[HSE06 on r2SCAN+rVV10 geometries] monolayer MoS2 on a polar monolayer of α-In2Se3-type Al2Se3, 2×2 on √3×√3 cells, rotated by 30°, the polar layer strained to fit, as the polar layer's dipole switches from away from MoS2 to toward it (remark: not checked against measurements): shift in mean atomic-site electrostatic potential of MoS2 with respect to that of the polar layer = 1.995 V
[rev-vdW-DF2 with spin-orbit coupling] MoS2 monolayer on a polar single-layer CuBiP2S6 substrate, commensurate 2×2 on 1×1 cell with the polar layer strained, on reversal of that layer's dipole to point toward MoS2 instead of away (remark: not checked against measurements): shift in mean atomic-site electrostatic potential of MoS2 with respect to that of the polar layer = 0.259 V